DFT results

| compound | symmetry | system | method | remark | result |
|---|---|---|---|---|---|
| CdHg₆ | No. 123 | - | r²SCAN+rVV10 | - | volume 24.9 Å³ per atom |
| Rh₇BiBa₈F₄₀ | No. 2 | (111) slab | r²SCAN | may be polar | surface energy 0.61 J/m² |